| Compound | Space group | Functional | Remark | Volume [Å³ per atom] |
|---|---|---|---|---|
| HfPI | #156 | PBE+D3(BJ) | doubtful | 26.1 |